Calculated properties

LiBaP₃O₉·3H₂O (space group P1̄), start: HSE06 by G0W0 from HSE06 → minimum direct G0W0 band gap (HSE06 starting point) 9.70 eV, difference between the lowest direct and fundamental band gaps (E_dir − Eg) from G₀W₀ on top of HSE06 0.02 eV
Fe15Pt (space group Pm-3m), double counting: fixed, kelvin: 600 by r²SCAN+DMFT at 600 K with a fixed double counting, paramagnetic → energy gap from paramagnetic DMFT 0.0 eV
C40 VSi2 (space group P6422) by r²SCAN+rVV10 (remark: the magnetic order is undecided) → maximum on-site magnetic moment 0.17 μ_B, magnetization 0.06 T, absolute spin polarisation at the Fermi level 16 %, magnetic energy difference ΔE = E_other − EFM (lowest-energy other order) 1 meV per magnetic atom
Ge₂Mn₂Th (space group I4/mmm) by r²SCAN → mass density 8.58 g/cm3, formation energy with respect to competing phases -126 meV/atom, cohesion energy 4.63 eV per atom, D(EF) 0.26 per eV per atom
pyrite-type platinum dibismuthide (space group Pa3̄) by r²SCAN → mass density 13.13 g/cm3, formation energy with respect to competing phases 13 meV/atom, cohesion energy 3.68 eV per atom, D(EF) 0.28 per eV per atom [observed: density 13.526 g/cm³ (pyrite, 298 K)]
Ga2GeSe (space group I-42d) by AMSET (on r²SCAN's bands) → electron mobility μn in the solar cell 3236.4 cm²/(V s), hole mobility μp in the solar cell 98.7 cm²/(V s)
Al₂CTe(102) (space group I4̄2d) by r²SCAN+rVV10 → surface energy γ 1.26 J m-2
GeMnTe₄Tl₂ (space group I4̄2m) by HSE → computed lowest direct bandgap 0.80 eV, computed band-gap energy (incl. SOC) 0.66 eV
SbSnTi(111) (space group Fddd) by r²SCAN → E_vac − EF 4.48 eV
O₅Ti₄ (space group I4/m) by r²SCAN+U → computed lowest direct bandgap 1.03 eV
AgCdGaTe₃(110) (space group I4̄2d) by r²SCAN+rVV10 → surface energy γ 0.38 J m-2
I₈K₂Sr₃ (space group C2/m) by r²SCAN+rVV10 → E_form -1.84 eV per atom
MgO₄Sc₂ (space group Fd3̄m) by r²SCAN → volume 11.9 A^3/atom
AlInO₃ (space group P6₃/mmc) by HSE → E_form -2.36 eV per atom
Bi₂CaOTi₂ (space group P4/mmm) by r²SCAN → mass density 7.07 g/cm3, formation energy with respect to competing phases 54 meV/atom, cohesion energy 4.44 eV per atom, D(EF) 0.24 per eV per atom
Mg₃NiO₄ (space group I4/mmm) by r²SCAN+U → maximum on-site magnetic moment 1.66 μ_B, magnetization 0.00 T, magnetic energy difference ΔE = E_other − EFM (lowest-energy other order) -93 meV per magnetic atom
CaV3O8 (space group C2/m) by r²SCAN+U+rVV10 → mass density 3.41 g/cm3, formation energy with respect to competing phases 22 meV/atom
Y3Pd4As4 (space group Immm) by r²SCAN → mass density 7.97 g/cm3, formation energy with respect to competing phases 34 meV/atom, cohesion energy 4.78 eV per atom, D(EF) 0.28 per eV per atom
Ca₃Ge₃Ir₂ (space group Cmcm) by r²SCAN → volume 20.7 A^3/atom
Co4Ga3Ge (space group Im-3m), (211) surface by r²SCAN → E_vac − EF 4.60 eV
F₈OV₂ (space group P2/c) by r²SCAN+U (remark: not an altermagnet) → transport spin polarization for the optimal current direction 0.00 %, maximal altermagnetic spin-splitting energy 0.00 eV, mean altermagnetic spin-splitting energy ⟨ΔE⟩ 0.000 eV
CFO₃Rb₃ (space group R3̄c) by r²SCAN+rVV10 → mass density 3.83 g/cm3, formation energy with respect to competing phases 5 meV/atom, cohesion energy 4.63 eV per atom
CsClO3 (space group R3m) by r²SCAN → bulk modulus B0 18 GPa
Ba3Sr4O7 (space group Immm) by r²SCAN → computed bandgap energy 2.88 eV
Ba₆Ga₄O₁₅Y₂ (space group P2/c) by DD-r²SCANH with spin-orbit coupling → computed bandgap energy 6.56 eV
Al₄CdSSb₄ (space group I4̄) by HSE → computed lowest direct bandgap 1.71 eV
H₂OSr (space group P2₁/m) by r²SCAN → mass density 3.11 g/cm3, formation energy with respect to competing phases 25 meV/atom, cohesion energy 3.79 eV per atom
B₂RuV₂ (space group P4/mbm) by r²SCAN → mass density 7.49 g/cm3, formation energy with respect to competing phases 60 meV/atom, cohesion energy 6.26 eV per atom, D(EF) 0.70 per eV per atom
Sr3CaTi4O12 (space group Pm) by r²SCAN → computed bandgap energy 2.54 eV
LiO₅V₂ (space group Pmn2₁) by r²SCAN+U → total magnetic moment per atom 0.00 μB/atom
Ba₂Ge₇Pd₁₂ (space group P6̄) by r²SCAN → total magnetic moment per atom 0.00 μB/atom
C₃TiV₂(131) (space group C2/m) by r²SCAN → E_vac − EF 4.03 eV